Simulation summary

formula & symmetry & functional & result & measured \\
\hline
Hf2InRh3 & P4/mmm & r2SCAN & magnitude of the In quadrupole coupling constant 85.9 MHz; highest pure quadrupole resonance frequency of indium 14.3 MHz & - \\
zinc aluminum sulfide & Pm & HSE06 & calculated direct band gap 3.03 eV; calculated fundamental gap including spin–orbit effects 3.03 eV & ZnAl2S4 (layered hexagonal): band gap = 4.36 eV \\
CaO12P3TiW & Cc & HSE06 & largest magnitude of the magnetisation integrated over one W-centred atomic sphere 0.91 Bohr magnetons; largest magnitude of the magnetisation integrated over one Ti-centred atomic sphere 0.70 Bohr magnetons & - \\
TlCr(SO4)2 & C2/m & HSE06 & largest magnitude of the magnetisation integrated over one Cr-centred atomic sphere 2.45 Bohr magnetons & - \\